First-principles data

When the (101̄1) face of Fe₄GaMn [P3m1] is calculated with r²SCAN, the surface energy per unit area is 1.9 J/m2.

We ran r²SCAN0 on BaO₃Sr₂ [P3̄m1] and found that its E_form is -2.9 eV/atom.

When InS₄Zr₂ [P2/m] is calculated with r²SCAN, for the best-conducting or the mean polarisation, the energy of the first plasmon for the polarisation of highest conductivity or averaged over polarisations is 1.14 eV.

When Cd₇Rb₃ [Cmmm] is calculated with r²SCAN, the volume per atom is 35 A^3/atom.

When ordered HgTe₀.₅S₀.₅ [R3m] is calculated with r²SCAN+rVV10, the volume per atom is 30 A^3/atom.

When AgCdInSe₃ [Cm] is calculated with r²SCAN+rVV10, the r2SCAN-BTE phonon thermal conductivity at 300 K, maximised over all directions is 1.04 W/m·K.

When F₆NO₂Ta [Cmmm] is calculated with HSE06, the calculated E_gap is 6.1 eV.

We ran Boltzmann equation in r²SCAN on enargite-type Cu₃PSe₄ and found that its r2SCAN BTE coherent share of κ_lat at 300 K is 4.48 %, its maximum-to-minimum directional phonon thermal conductivity ratio at 300 K from the r²SCAN functional is 1.27, its lowest directional κL at 300 K (r2SCAN) is 2.63 W/m·K, its mean relative phonon linewidth at 300 K (r2SCAN) is 3.4 % and its average lattice thermal conductivity at 300 K from the Boltzmann transport equation with r2SCAN is 2.91 W/m·K.

We ran strained cells' stresses (r²SCAN) on Ca3CdO4 [Pmmn] and found that its longitudinal elastic stiffness given to AMSET is 142 GPa.

We ran r²SCAN on Co3Al2Si [P4/mmm] and found that its bulk modulus B0 is 206 GPa.

We ran r²SCAN+rVV10, from the optical spectrum on AsAu₃Sr₂ [Fmmm] and found that its intraband plasma frequency is 3.17 eV.

When PRhTa [Pnma] is calculated with r²SCAN, the E_form is -0.8 eV/atom.

When mcbirneyite (Cu₃O₈V₂) is calculated with Meep, on r²SCAN+U with the gap of HSE06, the wire-grid extinction ratio (ER) at λ = 193 nm is 31.7 dB and the transmission of the wire grid at 193 nm is 27 %.

When FePt₈ [I4/mmm] is calculated with r²SCAN, the bulk modulus B0 is 261 GPa.

When Al₃CrO₆ [R3] is calculated with r²SCAN+U, the volumetric mass density is 4.31 g/cc and the energy relative to the most stable decomposition products is 16 meV per atom.

When tetradymite-type Sb₂SeTe₂ is calculated with optB88-vdW, the net spin moment is 0.0 Bohr magnetons per atom.

We ran r²SCAN on the (10-1) surface of Pd3B [C2/m] and found that its vacuum work function is 4.9 eV.

When Sc5Te5Se [C2/m] is calculated with r²SCAN, the net spin moment is 0.0 Bohr magnetons per atom.

We ran r²SCAN on RbCu2TaTe4 [Ama2] and found that its volume per atom is 32 A^3/atom.

When the (111) face of GaIrTi₆ [Pm3̄] is calculated with LDA, the vacuum work function is 3.7 eV.

When AgO₂Sm [R3̄m] is calculated with r²SCAN, the E_form is -2.4 eV/atom.

We ran HSE06 with spin-orbit coupling where it matters, at 300 K on Ga₄Sb₂SeSn [I4̄2m] and found that its HSE06 electron DOS mass is 0.06 m_e.

We ran HSE06 on F₂N₂O₄Xe [P1̄] and found that its calculated minimum direct energy gap is 4.03 eV.

When CdHfO3 [Pnma] is calculated with r²SCAN, the clamped-ion permittivity ε∞ computed with the r2SCAN functional is 4.70.